Computed values

Compound	Space group	Theory	m_h* (harmonic average over directions) [m₀]	Formation energy referenced to the Pmn21 phases of GeSiO4 and SnSiO4 [meV/atom]
SnGeSi2O8	Pm	r²SCAN	1.389	16.71